cubic cesium lead fluoride (100)/tetragonal Ca4Sb2O(001) junction by r2SCAN+rVV10 with HSE06 band edges (remark: this method missed its lab check) -> conduction offset (film less substrate) -1.44 eV
rhombohedral SrBiFeTiO6 (R3, No. 146) by r2SCAN+U -> rms displacement along one axis at 0 K (Sr) 0.041 Å, rms displacement along one axis at 0 K (Bi) 0.032 Å, rms displacement along one axis at 0 K (Fe) 0.039 Å, rms displacement along one axis at 0 K (Ti) 0.038 Å, rms displacement along one axis at 0 K (O) 0.058 Å
K2IrCl5·H2O (Pnma), 193Ir Mössbauer spectrum by r2SCAN -> quadrupole splitting (Ir) -0.50 mm/s, field gradient Vzz (Ir) -2.84 ×10²¹ V/m², field gradient's asymmetry (Ir) 0.94
tetragonal MnZnSn4 (I4/mcm, No. 140) by r2SCAN+SOC -> magnetic anisotropy constant 0.71 MJ/m³, magnetic anisotropy energy 0.59 meV per magnetic atom